With PBEsol, we obtain for AlLi2BaS4 (space group #23) (on the lattice of BaAg2AlS4) a calculated band-gap energy of 0.0 eV.
With LDA, we obtain for KBr3 (potassium tribromide) (space group #2) a calculated band-gap energy of 1.3 eV.
With LDA, we obtain for Ti3Zr3Ge2As (space group #189) (+2% biaxial strain in the (0001) plane) a calculated band-gap energy of 0.0 eV.
With M05-2X, we obtain for ZnK2RbCsAs2 (space group #160) a calculated band-gap energy of 3.0 eV.